Calculations on a (110)-oriented zinc blende BePo surface (10.3 Å thin film) with LAK yield an electron affinity χ of 3.1 eV.

Calculations on Pd2AuBi (Fm-3m) with HSE06 yield a DOS within ~0.2 eV of EF of 0.273 states/eV per atom and a Fermi velocity averaged over the Fermi surface of 10.58 10⁵ m/s.

Calculations on a Cd atom occupying a Hg lattice site in HgMg2S3 (Fdd2) (25% Cd substitution) with B1WC yield a computed largest Eg near the Fermi energy of 2.842 eV and a computed energy separation between the highest filled and lowest empty states of 2.842 eV.

With MS-PBEl, we obtain for a Se atom occupying an I lattice site in ordered CsBr0.6I0.4 (C2/m) (1 out of 6) a computed largest Eg near the Fermi energy of 3.100 eV and a computed energy separation between the highest filled and lowest empty states of 0.839 eV.